DFT results

Calculations on an O vacancy (charge -1; spin moment 1 μB; 1.9 Å into the amorphous ZrO2 from the interface; nearest its centre are Zr at 2.1 Å, Zr at 2.2 Å and O at 2.3 Å) in a stack of amorphous Al2O3 with an amorphous ZrO2 overlayer with PBEsol on HSE06 geometries (remark: atoms' shifts narrowly missed their lab check; one small model of the interface) yield an initial-state Al 2p binding-energy shift caused by the defect (one atom 3.6 Å from the defect's centre) of -0.09 eV, an initial-state O 1s binding-energy shift caused by the defect (one atom 3.6 Å from the defect's centre) of -0.16 eV, an initial-state O 1s binding-energy shift caused by the defect (one atom 3.7 Å from the defect's centre) of -0.06 eV and an initial-state Zr 3d binding-energy shift caused by the defect (one atom 3.9 Å from the defect's centre) of -0.28 eV.